ordered K2.5Li0.5Sb (R-3m, #166), Mg replacing Li, sublattice concentration 1/4 | DFT (PBEsol) (remark: doubtful) | net spin magnetic moment per cell 0.242 μ_B | maximum atom-resolved spin moment 0.010 μ_B
Ni2PdTi (P4/mmm, #123) | DFT (r2SCAN) (remark: doubtful: the average over energy may be far from the value at the Fermi level itself, and can even change the other way) | density of states within about 0.4 eV of the Fermi energy 0.747 states/eV per atom
Pb8S5Se3 (Pm) | r2SCAN+rVV10 | calculated largest spacing between adjacent energy levels near the Fermi level 0.612 eV | calculated occupied-unoccupied gap 0.612 eV
AlBaFO4Sr2 (I4/mcm, #140), Ca replacing Sr, sublattice concentration 1/8 | DFT (r2SCAN) | substitution energy E_sub -0.05 eV
Ag2K2S4Zr (C2, #5), neutral vacancy on the Zr sublattice, supercell of 36 atoms | DFT (r2SCAN) (remark: doubtful: the moment doesn't fit the electron count, so bands are partly filled on this k-mesh) | net spin magnetic moment per cell 3.494 μ_B | maximum atom-resolved spin moment 0.394 μ_B
hexagonal GeSb4Te7, Si replacing Sb (site 1 of 2), sublattice concentration 1/16 | hybrid DFT (HSE06) (remark: doubtful: it includes the strain energy of another functional's geometry) | substitution energy E_sub 0.91 eV
(110) O3PbRb2 surface (Pnma, #62), 7.9 Å thick film | DFT (PBEsol) | E_surf 0.39 J m-2
CdBiS2Cl (C2/m) | DFT (PBEsol) | directionally averaged hole effective mass (harmonic mean) 0.925 m0 | Voigt–Reuss–Hill shear modulus 21.23 GPa | Young's modulus (Voigt–Reuss–Hill average) 55.03 GPa | Hill-averaged Poisson ratio 0.296 | polycrystalline longitudinal elastic wave velocity vl 3.493 km s⁻¹
CuF6Sr2 (Cmce, #64), neutral vacancy on the Sr sublattice, supercell of 36 atoms | DFT (PBEsol) | maximum atom-resolved spin moment 0.368 μ_B
LaCo2Zn5, (010) film, about 7 Å thick (on the ordered crystal's own axes) | WC | work function Φ 3.35 eV
RhPoBr (C2/m), sheet, 1 layer | HSE12 | calculated direct band gap 2.581 eV
AlGaInSb3 (Pm, #6), neutral vacancy on the In sublattice (site 1 of 2), supercell of 48 atoms | r2SCAN+rVV10 | calculated largest spacing between adjacent energy levels near the Fermi level 0.398 eV | calculated occupied-unoccupied gap 0.000 eV
Co8Ta (I4/mmm, #139) | DFT (PBEsol) | heat of formation -0.04 eV per atom
Se10Sn4V (C2/m, #12), two-dimensional crystal, 1 layer thick | r2SCAN+D3(BJ) | heat of formation -0.40 eV per atom
ordered Cd0.25Zn0.75Se0.125S0.625Te0.25 (Cm, #8) | DFT (r2SCAN) | conduction-band effective mass 0.16 m0
(010) SbScTe surface (Pnma, #62), 8.1 Å thick film | BEEF-vdW (remark: doubtful: it includes the strain energy of another functional's geometry) | E_surf 0.69 J m-2
Ba4Br5P (Immm, #71) | hybrid DFT (HSE06) | calculated bandgap energy 2.38 eV
(11-20) BaCa4Sr2 surface (P3m1, #156), 8.0 Å thick film | DFT (PBEsol) | calculated bandgap energy 0.00 eV
(100) AgGaMg2Se4 surface (I-42m, #121), 11.9 Å thick film | hybrid DFT (HSE06) | mean nearest-neighbour (NN) spacing 2.443 Å | height difference between the highest and lowest nuclei in the film 12.31 Å | min. internuclear distance 2.325 Å
ordered Sc0.4In0.4Al0.2N (R-3m, #166), Hf replacing Sc, sublattice concentration 1/8 | SevenNet-l3i5 (machine-learned potential) | substitution energy E_sub 0.09 eV
La8Sb5Si (I-4, #82), neutral Si-on-Sb antisite defect (site 1 of 2), supercell of 28 atoms | DFT (r2SCAN) (remark: doubtful: the average over energy may be far from the value at the Fermi level itself, and can even change the other way) | density of states within about 0.4 eV of the Fermi energy 0.858 states/eV per atom
Mn3Nb2Ti (P4/mmm, #123) | PET-OMat-S (machine-learned potential) | cell volume per atom 14.1 Å^3/atom
ordered CoPtNi2Si1.5Ge0.5 (I4mm, #107) | SOGGA (remark: doubtful: it includes the strain energy of another functional's geometry) | heat of formation -0.54 eV per atom
InNi4Zr (F-43m, #216) | OFR2 | density of states within about 0.4 eV of the Fermi energy 0.838 states/eV per atom